Simulation summary

Q: What does DFT (r2SCAN) give for Si₄GeC₃ (space group P4̄3m)?
A: The cell length a is 4.661 Å, the ρ is 3.625 g/cm³, the average distance from each atom to its closest neighbor is 1.995 Å, the minimum distance from C to its nearest neighbors is 1.966 Å and the largest C–ligand distance in the first coordination shell is 1.966 Å.